Calculated properties

Compound  Symmetry  Case  Method  Result
Yb2O2S  P-3m1  at 300 K  r²SCAN  lattice thermal conductivity 15 W/(m K); isotopically pure lattice thermal conductivity 15 W/(m K); lattice thermal conductivity in 100 nm grains 8.3 W/(m K); lattice thermal diffusivity 6.5 mm²/s; isochoric heat capacity 2.27 MJ/(m³ K); heat capacity weighted anharmonic linewidth percent of frequency 1.1
Co2O7Pt2  Fd-3m  calculated at 600 K  r²SCAN+U  frequency below which heat is carried in 100 nm grains (50%) 79 cm-1; frequency below which heat is carried in 100 nm grains (90%) 309 cm-1
Mg2GeO4  Imma  -  r²SCAN  mean on site force constant (Mg) 210 N/m; mean on site force constant (Ge) 422 N/m; mean on site force constant (O) 245 N/m
FIrS  R3m  calculated at 600 K  r²SCAN+rVV10  lattice thermal conductivity (a) 20 W/(m K); lattice thermal conductivity (b) 20 W/(m K); lattice thermal conductivity (c) 1.2 W/(m K)